First-principles data

tetragonal Be1 Cu2 Ge1 S4 (#82) (-0.5% biaxial strain in the (001) plane) was studied in DFT-r2SCAN, where its theoretical minimum vertical band gap equals 1.472 eV.
GeHfO3 (Pm-3m) was studied in DFT-HSE06, where its theoretical minimum vertical band gap equals 2.902 eV.